compound  case  theory  remark  W 4f7/2 binding energy (referenced to the Fermi level, calibrated to one measured line) [eV]  XPS chemical shift of W 4f7/2 from the substrate component [eV]
bare W(110)  surface W atom (bonded to 10 W, and to Mg of the adsorbate; 0.1 Å below the adsorbate-free surface's top heavy atom; one of 2 alike) beside intact adsorbed MgCp2, coverage 0.88 per nm²  RPBE ΔSCF on r2SCAN+rVV10 geometries  its lab check passed, but had no case like this; partly dissociated, with a bond stretched by over 18%  30.90  -0.49